DFT results

formula  symmetry  system  functional  result
Ca$_{2}$NiSi$_{2}$  Cmcm  -  DFT-r2SCAN  G 35 GPa; modulus of elasticity in tension 89 GPa
LuUF8  P-4  -  r2SCAN+U  calculated direct gap E$_{g}$^dir 1.59 eV
Sr$_{2}$CuTaO$_{6}$  C2/m  -  DFT-r2SCAN  maximum magnetic moment on an individual atom 1.03 μB; magnetization 0.00 T; energy change from FM to the most stable non-FM ordering -98 meV per magnetic atom
Rb3CrS4  Ccc2  -  DFT-r2SCAN  energy change from FM to the most stable non-FM ordering 0.0 meV per magnetic atom
SrCaTiO$_{4}$  Ama2  -  DFT-HSE06  calculated direct gap E$_{g}$^dir 5.87 eV
NiTiN$_{2}$  I4$_{1}$/amd  transition: Néel  r2SCAN fit to orders, mean field  mean-field T_N from exchange constants fitted to magnetic orderings 1013 K
Co$_{2}$NiCu$_{2}$  R$\bar{3}$m  -  DFT-r2SCAN  mean atomic volume 11.0 Å³/atom
Li5MgSnBi intermetallic  Pmm2, No. 25  -  DFT-HSE06  total magnetic moment per atom 0.00 Bohr magnetons per atom